We ran B3LYP-D4/C-PCM with no outer waters on [Ru(NH3)5(H2O)]2+ in water (octahedral, singlet) and found that its shortest bond length from Ru to ammonia is 2.114 Å, its longest bond length from Ru to ammonia is 2.150 Å and its Ru–O(H2O) bond length is 2.209 Å.